DFT results

Crystal  Space group  Case  Theory  Remark  Result
quartz (SiO2)  P3221, no. 154  fluorine interstitial next to arsenic incorporated on the silicon sublattice, charge -1, spin 1/2, about C1 symmetry, nucleus: O with 1 Si at 1.60 Å and 1 As at 1.84 Å, 1.84 Å from the atom with the most spin  HSE06  this charge is never the stable one  principal ¹⁷O hyperfine value (smallest in size) -87.4 MHz; principal ¹⁷O hyperfine value (middle in size) -88.1 MHz; principal ¹⁷O hyperfine value (largest in size) -153 MHz; core-polarization part of the isotropic ¹⁷O hyperfine coupling 16.3 MHz
porous OSG low-k dielectric (SiCOH) with Si:CH3 = 3:2 (represented by Si27C18O45H54)  -  reaction Si-CH3 + HCl → Si-Cl + CH4 of one molecule with one Si-CH3 bond, transition state of attack on Si (linked to 3 O, 1 C) with C leaving (linked to 3 H, 1 Si, at 111°/111°/112° to the bond), for one representative linkage of 1.84 Å  r2SCAN+rVV10  the glass is a bond-switching model  imaginary wavenumber with the rest of the glass held still 282 cm-1; distance from the attacked Si to the leaving C 2.24 Å; distance from the attacked Si to the molecule's Cl 2.78 Å; distance from the molecule's Cl to the transferred H 1.86 Å; distance from the leaving C to the transferred H 1.20 Å
InGaZnO4 quenched into the amorphous state at 3 K ps⁻¹  -  Zn atom (bonded to 4 O; 3.83 Å from the defect) at an O vacancy holding one H (charge -1; as H on metal; the missing O was bonded to 2 Ga and 1 Zn; nearest metals Ga at 1.6 Å, Zn at 1.7 Å, Ga at 2.1 Å, Ga at 3.1 Å and Zn at 3.5 Å)  LAK on r2SCAN geometries  such values missed their lab check; a learned potential made the glass; it may ionize in a larger cell; metals trap two of the electrons, and in HSE06 such forms are almost never as stable as charge +1  quadrupole coupling C_Q of ⁶⁷Zn 36.8 MHz
the gas-phase dissociation HfCl4(SMe2) → HfCl4 + Me2S  -  -  B2GP-PLYP-D3(BJ)//ωB97X-D3(BJ)  not checked against measurements  bond dissociation energy at 0 K 0.89 eV